Computed values

According to r²SCAN+rVV10, a Pt atom (bonded to 4 C, and to Ta of the surface) of intact adsorbed Pt(MeCp)Me3 on adsorbate-free cubic-phase TaN(100) with structural distortion (coverage = 0.65/nm2) (remark: the thin slab distorts; the surface is metastable, as it has a lower form; partly dissociated, with a bond stretched by over 18%) has a minimum Pt–C bond length of 2.03 Å, a longest Pt–C bond of 2.40 Å, a Pt–Ta bond length to the surface of 2.65 Å and a vertical position with respect to the top non-H surface atom prior to adsorption of 2.1 Å.